Calculated properties

| Crystal | Symmetry | System | Functional | Remark | Result |
|---|---|---|---|---|---|
| Be-doped monoclinic HfO2 (P21/c) with Be on 6.25% of cation sites and charge-compensating vacancies on 3.12% of O sites | - | zero external stress, random alloy modelled by one Hf30Be2O62 SQS | r2SCAN+rVV10 | - | angle between the a and c axes of the monoclinic cell (β) 99.6 deg; volume/cation 34.26 Å³ |
| P42/nmc HfO2 containing 12.5 cation% La, 6.25 cation% Ti and compensating vacancies on 3.12% of O sites | - | zero external stress, random alloy modelled by one Hf26La4Ti2O62 SQS | HSE06 on r2SCAN+rVV10 geometries | the same calculation in r2SCAN+rVV10 missed its lab check; the polar phase is strongly distorted; the tetragonal cell is distorted, and is tetragonal only on average | ΔE vs. Pca2_1 -22.4 meV per formula unit |
| Σ25 (430)[001] symmetric tilt grain boundary in diamond-cubic Si | - | - | HSE06 hybrid DFT | not checked against measurements; may depend on the cell's size | W_sep 2.70 J m-2 |
| clean (111) surface of copper in comparison with amorphous SiO2 bearing 4.1 OH per square nanometer | - | initial uptake of trichloro(cyclopentadienyl)hafnium after the inhibitor butanethiol (100 Pa; a layer with a one-molecule gap in each cell wherever it stays), precursor partial pressure 10 Pa | transition-state theory on rev-vdW-DF2//r2SCAN+rVV10 (no better than guessing on published processes) | this method missed its lab check on sticking probabilities; first steps on ideal surfaces, not a film's selectivity; one patch of a glass that a learned potential made; the limits are for a further step that takes 1 s or no time; the slab has a lower form; this approach missed its lab check on selectivity; uptake on SiO2 may be too low | minimum log10 ratio of the uptake rate on Cu(111) to that on SiO2 at 150 °C -32.1; minimum log10 ratio of the uptake rate on Cu(111) to that on SiO2 at 250 °C -26.1; upper bound for the uptake rate on Cu(111) relative to that on SiO2, as log10, at 150 °C -23.1; upper bound for the uptake rate on Cu(111) relative to that on SiO2, as log10, at 250 °C -18.4 |
| CHFCl⁺ + F + 2e⁻ channel in electron ionization of gaseous CHF2Cl | - | - | CCSD(T)//ωB97X-D3(BJ) | - | thermochemical reaction threshold ΔE(0 K) 13.46 eV |
| gas-phase dissociation Me2S2⁺ → CH3SSCH2 + H⁺ | - | parent molecule: dimethyl disulfide | ωB97M-V//ωB97X-D3(BJ) | not checked against measurements | E_diss at 0 K 9.50 eV |
| MoSi2(110) surface step SiH3F(a) → SiH2F(a) + H(a) (tetragonal phase, Mo/Si-terminated) | - | - | rev-vdW-DF2 | not checked against measurements | ΔE_rxn (species adsorbed separately) -0.03 eV |
| orthorhombic TiSi2 (titanium disilicide) | Fddd, no. 70 | diffusion of interstitial oxygen, axes a, b, c in order of increasing length, parallel to [100], the fastest direction, 1 bar O2 atmosphere, hypothetical dilute solution without compound formation | RPBE + harmonic transition-state theory on rescaled r2SCAN geometries and vibrations | not checked against measurements; reaching this path from the most stable site may cost more | log₁₀ of the permeability Φ (atoms m⁻¹ s⁻¹) at 800 °C 18.1 |
| hcp Ru | P63/mmc | W migration by the vacancy mechanism, path: the lowest for long-range travel, on Ru's site, paired with a vacancy of Ru | RPBE | a rival form or path lies close; the same calculation in PBEsol missed its lab check | lowest eigenvalue of the saddle-point elastic dipole tensor relative to the orientation-averaged ground state (positive for lattice expansion) 0.9 eV; middle eigenvalue of ΔP = P_saddle − ⟨P_ground state⟩, with ⟨ ⟩ the average over orientations (positive for lattice expansion) 6.2 eV; largest eigenvalue of ΔP_ij = P_ij(saddle) − ⟨P_ij(ground state)⟩ averaged over orientations (positive for lattice expansion) 9.7 eV |
| Pd2In | Pnma | r2SCAN structure, axes b < a < c | r2SCAN + Boltzmann transport with a constant mean free path | this method missed its lab check; the mean Hall coefficient's sign depends on the scattering that is assumed; the bands' parts of the mean Hall coefficient nearly cancel, so unequal scattering could change even its sign; so anisotropic that a polycrystal's value can lie far from the mean | weak-field ordinary Hall coefficient at 295 K with the magnetic field along the a axis 0.748 ×10⁻¹⁰ m³/C; normal Hall coefficient at 295 K (low field along b, negative for n-type conduction) -3.22 ×10⁻¹⁰ m³/C; R_H (ordinary, B → 0, B ∥ c, T = 295 K, negative if electron-like) 1.42 ×10⁻¹⁰ m³/C; direction-averaged ordinary low-field Hall coefficient R_H at 295 K (negative for electrons) -0.349 ×10⁻¹⁰ m³/C |
| H_i in a-In-Ga-Zn-O (In:Ga:Zn = 5:1:3) | - | charge +1 (hydroxyl), O–Ga bond length 1.96 Å, O–In 2.27 and 2.30 Å, H to next O 1.71 Å | r2SCAN meta-GGA | a learned potential made the glass; this method's wavenumbers just missed their lab check | harmonic O–H bond-stretching wavenumber 2995 cm-1; length of the O–H bond 1.001 Å; Bader charge on H 0.62 e |
| adsorbed CH4 on the aluminum-terminated (001) surface of θ-phase CuAl2 already carrying 4.1 CH3 per square nanometer | - | in-plane cell area 1.46 nm² | optB88-vdW//rev-vdW-DF2 | the same calculation in rev-vdW-DF2 missed its lab check on clean surfaces; the surface itself rearranges | adsorption energy ΔE_ads (exothermic negative) -0.26 eV; change in adsorption energy relative to the clean surface (positive = weaker binding) -0.11 eV |